Simulation summary

oxygen vacancy in amorphous indium–gallium–zinc oxide (In:Ga:Zn atomic ratio 4:2:3) by HSE06 (relaxed in HSE06) (remark: a learned potential made the glass; not checked against measurements; the RPA puts such levels lower in energy; leaves out sites that trap nothing; some of its traps are shallow in r2SCAN, and may ionise in a larger cell) → site-to-site standard deviation of the +2/0 thermodynamic transition level 0.38 eV, site-to-site variation (standard deviation) of the +2/0 level, after any energetically favorable hop at each charge 0.30 eV